Calculated properties

TiSi2 (No. 70), Y_Si center, rich limits from the elemental reference phases or the onset of spontaneous vacancy formation, neglecting secondary compound phases by PBEsol on r²SCAN geometries (remark: not checked against measurements) -> heat of solution of bulk yttrium at the Ti-rich limit 1.46 eV, heat of solution of bulk yttrium at the Si-rich limit 2.47 eV
a-In–Ga–Zn–O with cation ratio In:Ga:Zn = 2:3:1, O atom (bonded to 2 Ga and 1 Zn; 3.38 Å from the defect) at interstitial H (charge +1; as a hydroxyl; nearest metals Ga at 2.3 Å, In at 2.6 Å, In at 2.7 Å, In at 2.9 Å and In at 2.9 Å) by LAK on r²SCAN geometries (remark: such values missed their lab check; a learned potential made the glass) -> ¹⁷O quadrupolar coupling constant C_Q 5.04 MHz
monoclinic HfO2 (P21/c), Sc on Hf's site next to interstitial H, in its lowest form at each charge by HSE06 (remark: the supercell may bias an open shell's anisotropy; not checked against measurements) -> CTL (+1/0) referenced to the valence band edge, cell volume changed hydrostatically by -1.5% 0.332 eV, CTL (+1/0) referenced to the valence band edge, cell volume changed hydrostatically by +1.5% 0.375 eV, (+1/0) charge transition level above the VBM at -2% biaxial strain in the (001) plane 0.347 eV, (+1/0) charge transition level above the VBM at +2% biaxial strain in the (001) plane 0.405 eV, ε(+1/0) − E_VBM under [100] uniaxial stress at -1% strain 0.351 eV, ε(+1/0) − E_VBM under [100] uniaxial stress at +1% strain 0.348 eV
amorphous indium-zinc oxide (1:2 In:Zn), O atom (bonded to 2 In and 2 Zn; 3.60 Å from the defect) at interstitial H (charge +1; as a hydroxyl; nearest metals Zn at 2.3 Å, Zn at 2.5 Å, In at 2.7 Å, In at 2.7 Å and In at 2.7 Å) by r2SCAN (remark: not checked against measurements; a learned potential made the glass; without the cell's charged background, about 0.2 eV higher per unit of positive charge; with the core hole its sign may differ) -> O 1s binding energy shift in the initial-state approximation, relative to the O mean in the pristine film 0.15 eV, initial-state O 1s core-level shift (CLS) from the same atom's binding energy in the pristine structure 0.03 eV
gas-phase formation of Ta(CH3)4I and Al(CH3)2I from Ta(CH3)3I2 and Al(CH3)3 via ligand exchange by ωB97X-D3(BJ) -> S(products) − S(reactants) at 298 K and 1 bar 22.9 J/(mol K), ΔZPE of reaction -0.1 kJ/mol
a-In–Ga–Zn–O with cation ratio In:Ga:Zn = 1:1:2, H that isn't a hydroxyl's at an O vacancy holding one H (charge 0; with one electron trapped on metals) by r2SCAN (remark: not checked against measurements; a learned potential made the glass; such forms are almost never the stable ones; some sites may ionize in a larger cell; some sites have a separate and much higher structure than the next lower charge's) -> average isotropic ¹H hyperfine coupling constant over 22 sites 44 MHz, A_iso(¹H) (min. of 22 sites) 4.0 MHz, max. a_iso(¹H) over 22 sites 221 MHz, 1σ dispersion in the isotropic part of the ¹H hyperfine tensor over 22 sites 52 MHz, isotropic ¹H hyperfine coupling, mean over the 4 sites where it's bonded to 1 Ga and 1 Zn 32 MHz, isotropic ¹H hyperfine coupling, mean over the 3 sites where it's bonded to 1 In and 1 Zn 61 MHz
GaN(10-10) with one NH2 adsorbed at each top-layer Ga site and one H at each top-layer N site, C atom (in C5H7O2, which has no bond to the surface; bonded to H and 2 C) of reacted acetylacetone (enol) (split into C5H7O2 (with no bond to the surface) and H (on N)), coverage = 1.01/nm2 by PBEsol ΔSCF on r²SCAN+rVV10 geometries (remark: not checked against measurements; other products may be lower) -> C 1s XPS chemical shift vs. C bonded to H and 2 C in the free acetylacetone (Hacac) molecule -2.11 eV
a-In–Ga–Zn–O with cation ratio In:Ga:Zn = 3:1:1, O atom (of a hydroxyl; neighbours Ga at 1.90 Å (which has 4 O), In at 2.25 Å (6 O); H at 0.979 Å; 0.98 Å from the defect) at interstitial H (charge -1; as a hydroxyl; nearest metals Ga at 2.5 Å, In at 2.6 Å, In at 2.6 Å, Ga at 2.6 Å and In at 3.1 Å) by r2SCAN (remark: not checked against measurements; a learned potential made the glass; metals trap two of the electrons, and in HSE06 such forms are almost never as stable as charge +1; without the cell's charged background, about 0.2 eV higher per unit of positive charge; with the core hole its sign may differ) -> O 1s binding energy shift in the initial-state approximation, relative to the O mean in the pristine film 1.48 eV, initial-state O 1s core-level shift (CLS) from the same atom's binding energy in the pristine structure 1.14 eV
bare (0001)-oriented ruthenium surface, ordered monolayer of the phosphonic acid C6H6F9O3P (R-PO(OH)2 → RPO3H* + ½ H2, R = 1H,1H,2H,2H-perfluorohexyl), packing density 2.65 molecules/nm², 1 per supercell by rev-vdW-DF2 (remark: this kind of calculation missed its lab check; such changes were mostly too negative) -> WF shift vs. uncoated substrate -1.39 eV
N2O(ad) → N2(ad) + O(ad) on EtCp/Mo(110) (EtCp precoverage 2.3 × 10¹⁴ cm⁻²), in-plane cell area 1.75 nm² by RPBE//rev-vdW-DF2 -> activation energy of the reverse reaction from the separately adsorbed products 2.49 eV, apparent activation barrier, referenced to the gas-phase reactant -1.64 eV
a-In–Ga–Zn–O with cation ratio In:Ga:Zn = 2:1:1, Zn atom (with a share of the trapped electrons; neighbours O at 1.93, 1.94 and 2.04 Å; nearest metal Zn at 2.83 Å; 1.55 Å from the defect) at an O vacancy (charge 0; the missing O was bonded to 3 In and 1 Zn; nearest metals Zn at 1.5 Å, In at 2.1 Å, In at 2.1 Å, In at 2.6 Å and In at 3.5 Å) by r2SCAN (remark: such values missed their lab check; a learned potential made the glass; it may ionize in a larger cell) -> nuclear quadrupole coupling constant C_Q of ⁶⁷Zn -17.1 MHz, quadrupolar asymmetry parameter η_Q 0.71
interstitial O near the SiO2/GaN(1-100) interface, 0.5 Å inside a-SiO2 from interface 1, Si coordination number 2 (q = 0) and 2 (q = -2) by TASK (remark: one site in one model; the defect moves or rebonds away from this site; not converged with the cell's size; the same calculation in HSE06 missed its lab check) -> 0/-2 CTL relative to the GaN VBM 2.30 eV
reaction Co(iPr-dad)2* → Co(CH3CH(CH3)NCHCNCH(CH3)CH3)(iPr-dad)* + H* on Co/Si-terminated CoSi(100) precovered with 2.6 CH3 per nm², 1.56 nm² cell, iPr-dad: 1,4-diisopropyl-1,4-diazabutadiene by harmonic transition-state theory on RPBE//rev-vdW-DF2 (remark: the program warned about an electronic state; may be too fast, as any rise to the separated fragments isn't counted; the reactant is unbound in this method, so this means little) -> log10(k_f/s⁻¹) at 200 °C 8.2, log10(k_f/s⁻¹) at 300 °C 9.1, log10(k_f/s⁻¹) at 400 °C 9.8
Ir_i in amorphous HfAl2O5, total cell charge 0, mean over cells of the lowest-energy site by r2SCAN (remark: not checked against measurements; a learned potential made the glass; the glass settled further in some cells) -> solution energy referenced to bulk Ir 3.84 eV, solution energy relative to a free Ir atom -3.26 eV
the aqueous cleavage of the Al-N bond of Al(OH)F(H2O)-NHAl(OH)2(H2O) (a cluster model of AlN) by water, 3 further explicit waters, in pure water, hydrolysis by ωB97M-V/SMD//B3LYP-D4 (remark: this method missed its lab check; the change with temperature is unreliable; the metal has fewer neighbors than in many solids, so may react far more easily than its film; the metal may hold too few waters; ωB97M-V's barriers on metals are below measured ones; forms with a further bridge, which can be much lower, were left out) -> activation free energy at 80 °C (largest rise from the reactants or any earlier minimum) 54.1 kJ/mol, base-10 logarithm of the per-bond Eyring rate (s⁻¹) in neat water at 80 °C 4.9, activation free energy at 160 °C (largest rise from the reactants or any earlier minimum) 63.7 kJ/mol, base-10 logarithm of the per-bond Eyring rate (s⁻¹) in neat water at 160 °C 5.3
a-In–Ga–Zn–O with cation ratio In:Ga:Zn = 1:3:6, Ga atom (bonded to 4 O; 3.43 Å from the defect) at two interstitial H from a split H2 (charge 0; as one H on metal and a hydroxyl; the metals nearest to either H are Zn at 1.7 Å, Zn at 1.8 Å, Ga at 2.3 Å, Zn at 2.5 Å and In at 2.7 Å) by LAK on r²SCAN geometries (remark: such values missed their lab check; a learned potential made the glass; the sign means little, as η is near 1) -> ⁷¹Ga C_Q -12.6 MHz
2H-MoS2 (P63/mmc) substitutionally doped with germanium to 7.7×10²⁰ cm⁻³ (2.08% of the sulfur sites), neutral dopants periodically arranged in the layered bulk, cell fixed to the undoped r2SCAN+rVV10 one, spin-orbit interaction omitted by r²SCAN on r²SCAN+rVV10 geometries (remark: not checked against measurements) -> calculated intrinsic band gap of the host material 1.030 eV, calculated E_LUMO − E_HOMO of the doped cell over the sampled k-points 0.246 eV
baddeleyite (ZrO2), Ir_Zr center, charge 0, spin 1/2, about C1 symmetry, nucleus: O with 1 Ir at 2.07 Å and 3 Zr at 2.19 to 2.32 Å, 2.07 Å from the atom with the most spin by DD-PBE0 on HSE06 geometries -> ¹⁷O A_iso -10.4 MHz, electron–nuclear dipolar coupling constant T for ¹⁷O (A∥ = A_iso + 2T) -8.59 MHz, quadrupolar coupling constant χ of oxygen-17 -4.22 MHz, net spin within the atom's Voronoi cell 0.049 electrons
product complex of the gas-phase protolysis Ni(CH2CHCH2)Cp + HN(CH3)2 → Ni(N(CH3)2)Cp + CH3CHCH2, singlet state by ωB97M-V//ωB97X-D3(BJ) (remark: not checked against measurements) -> ΔH(298 K) relative to separated reactants 16.9 kJ/mol
aqueous-phase H3PO4 attack cleaving the W–N linkage of the WO2(OH)-NHWO2OH cluster representing an oxidized tungsten nitride surface, 3 additional explicit waters, etchant concentration 1 mol/L, via initial coordination of the entering group to the metal by r²SCAN-D4/SMD//B3LYP-D4 (remark: this method missed its lab check; includes the metal's uptake of water; the metal may hold too few waters; forms with a further bridge, which can be much lower, were left out) -> reactant-complex free energy at 25 °C, referenced to the free reactants -48.4 kJ/mol, G(TS1) − G(separated reactants) for W–O bond formation with H transfer at 25 °C -20.6 kJ/mol, Gibbs free energy of the first intermediate (bond intact, new non-water ligand on the metal) relative to the separated reactants at 25 °C -66.0 kJ/mol, Gibbs energy of the W–O bond-forming transition state (TS2) at 25 °C measured from the reactants at infinite separation -45.4 kJ/mol, second-intermediate free energy referenced to the free reactants (bond not yet broken, entering group other than water bonded to the metal, 25 °C) -62.6 kJ/mol, G_rel of the product complex (25 °C, reference: infinitely separated reactants) -117.4 kJ/mol
transition state of the gas-phase reaction Hf(N(CH3)2)3Cp + SiH(NH2)3 → HfH(N(CH3)2)3 + Si(NH2)3(cyclo[CHCHCHCHCH]), singlet path; second reactant: a molecular model of a hydride on nitride; surface modeled: silicon nitride by ωB97X-D3(BJ) (remark: another of the model's groups binds in the highest saddle, which may lie too low) -> r_Hf–C (breaking bond) 2.75 Å, bond order (Mayer) of the Hf–C bond undergoing cleavage 0.38, r_Si–H (breaking bond) 1.63 Å, bond order (Mayer) of the Si–H bond undergoing cleavage 0.58, length of the developing hafnium–hydrogen bond 2.11 Å, forming-bond Hf-H Mayer BO 0.38
a-In–Ga–Zn–O with cation ratio In:Ga:Zn = 3:2:1, O atom (bonded to 2 Ga and 1 Zn at 1.85 to 2.12 Å), quenched structure 3, no defects by r2SCAN (remark: such values missed their lab check; a learned potential made the glass; the sign means little, as η is near 1) -> ¹⁷O quadrupolar coupling constant C_Q -5.16 MHz, quadrupolar asymmetry parameter η_Q 0.94
Ga7AlAs8 (F-43m), Co on Al's site, an ordered alloy, with the pure elements as reservoirs by HSE06 (remark: a hybrid suits this metal reservoir poorly; not checked against measurements) -> defect formation enthalpy with the Fermi energy at midgap 0.93 eV, favoured charge state with the Fermi energy at the middle of the band gap -1 e, formation energy at the VBM for charge state 0 1.49 eV, formation energy at the VBM for charge state -1 1.67 eV
ordinary bond between two Si atoms near the SiO2/Si(001) boundary in model 3, 1.6 Å into the Si from interface 1, total charge 0, reaction: Si-Si + NH3 → Si-NH2 + H-Si by r2SCAN (remark: one path at one site in one model; not checked against measurements) -> reaction energy 1.07 eV
gaseous As(NEt2)(OH), name: (diethylamido)(hydroxo)arsenic by ωB97M-V//ωB97X-D3(BJ) (remark: not checked against measurements) -> EA_adiab 0.90 eV
reaction Al(N(CH3)2)Br2* → Al(N(CH3)2)Br* + Br* on Al-terminated D023-ZrAl3(110) by harmonic transition-state theory on RPBE//rev-vdW-DF2 -> log10(k_f/s⁻¹) at 200 °C 12.1, log10(k_f/s⁻¹) at 300 °C 12.2, log10(k_f/s⁻¹) at 400 °C 12.2, lg(k_rev/s⁻¹) at 300 °C, site-normalised, unit coverages 9.7, base-10 logarithm of the reactive sticking coefficient at 300 °C 0.0
Al (No. 225), kink in the A-type step on the (111) surface, average over 10-fold coordinated Al atoms (neighbors within 3.41 Å) on unreconstructed vicinal (15 13 23) with 9.3 Å wide terraces and 12.8 Å between kinks by PBEsol -> displacement Δz from the ideal bulk site along the outward normal of the vicinal surface 0.15 Å, mean bond-length relaxation (d − d_bulk)/d_bulk 0.9 %
reconstruction of the clean β-phase Si3N4 (0001) face, with 2.7 N removed per nm² and 3 Br put in place of each, removal of one surface atom as SiBr4(g), surface area of 1.50 nm² per cell by rev-vdW-DF2//r²SCAN+rVV10 (remark: not checked against measurements; a rebuilt layer, which a real surface needn't reach; an upper bound) -> ΔE_rem (minimum over sites found, any ligands supplied by the surface) 2.29 eV
reaction Ir(EtCp)(cod)* → Ir(cod)* + (EtCp)* on Ir(111) precovered with 5.6 CO per nm², 1.61 nm² cell, cod: 1,5-cyclooctadiene by r²SCAN+rVV10//rev-vdW-DF2 (remark: the same calculation in rev-vdW-DF2 missed its lab check on clean surfaces' barriers; the barrier may be too high, as the path starts above the reactants' lowest state; DFT didn't follow the whole path) -> E_a from the adsorbed reactant 1.25 eV
HfSi(210) surface reaction SiBr3CH3* → SiBr2CH3* + Br* (Si-terminated slab, cell edges b < c < a) by harmonic transition-state theory on optB88-vdW//rev-vdW-DF2 (remark: the same calculation in rev-vdW-DF2 missed its lab check on barriers; the saddle is mainly another motion than the bond's breaking) -> log10(k_f/s⁻¹) at 200 °C 10.3, log10(k_f/s⁻¹) at 300 °C 10.6, log10(k_f/s⁻¹) at 400 °C 10.9, lg(k_rev/s⁻¹) at 300 °C, site-normalised, unit coverages -8.2, base-10 logarithm of the reactive sticking coefficient at 300 °C 0.0
amorphous Al2O3 with fluorine, reconstructed, recoil ejection of AlF from the surface, single trajectory, recoil energy 18.28 eV, whole AlF group kicked along the outward surface normal, 3 Al–O bonds to the surface, group's Al atom 1.40 Å below the topmost atom, 1.11 nm² cell, 0 K by r²SCAN molecular dynamics (remark: a learned potential made the glass) -> force pulling the AlF fragment back toward the surface at 6.18 fs 5.27 eV/Å, force pulling the AlF fragment back toward the surface at 12.52 fs 6.96 eV/Å, force pulling the AlF fragment back toward the surface at 19.33 fs 6.89 eV/Å, force pulling the AlF fragment back toward the surface at 28.59 fs 4.74 eV/Å, force pulling the AlF fragment back toward the surface at 38.4 fs 2.55 eV/Å, force pulling the AlF fragment back toward the surface at 49.38 fs 2.31 eV/Å
Si-O scission by HF2⁻ (aqueous, HSQ cluster model SiH(OSiH3)2-OSiH3), 3 added explicit waters, c(etchant) = 1 mol/L, along the associative path by r²SCAN-D4/SMD//B3LYP-D4 (remark: this method missed its lab check) -> activation free energy at 25 °C (largest rise from the reactants or any earlier minimum) 45.2 kJ/mol, log10 of the Eyring rate constant per bond (s⁻¹) at 25 °C and 1 M etchant 4.9